DFT results

MgPb2Sn2Se5 [No. 44], (100) surface plane, film 8.3 angstroms in thickness | BLYP | electron affinity 3.20 eV